DFT results

| Formula | Space group | Theory | Remark | Energy of mixing from SrCl2 and BaCl2 in the Fm-3m structure [meV/atom] |
|---|---|---|---|---|
| ordered Ba0.5Sr0.5Cl2 | P4/mmm, tetragonal | WC | doubtful: it includes the strain energy of another functional's geometry | 7.186 |